NbVF6 (Fm-3m) by DFT (r2SCAN) (remark: not the ground state) → net magnetization 0.2 μ_B/atom
orthorhombic chromium gallium antimonide (CrGa2Sb2) (Ibam) by DFT (PBEsol) → net magnetization 0.4 μ_B/atom
orthorhombic MnCo3Pd intermetallic (Imm2) by DFT-LDA (remark: doubtful) → net magnetization 0.5 μ_B/atom
orthorhombic Co2BC3 (Fmmm) by DFT (r2SCAN) (remark: doubtful) → net magnetization 0.4 μ_B/atom
Mn2S3 (R-3c) by DFT (r2SCAN) → net magnetization 0.0 μ_B/atom
tetragonal magnesium iridium cobalt carbide (MgIr2CoC) (P4/mmm) by hybrid DFT (HSE06) → net magnetization 0.4 μ_B/atom
MoMnFeZn (F-43m), -4.5% biaxial strain in the (001) plane, other dimensions held by DFT (PBEsol) → net magnetization 0.2 μ_B/atom
rhombohedral manganese aluminum oxide (MnAlO3) (R-3) by DFT (PBEsol) (remark: not the ground state) → net magnetization 0.8 μ_B/atom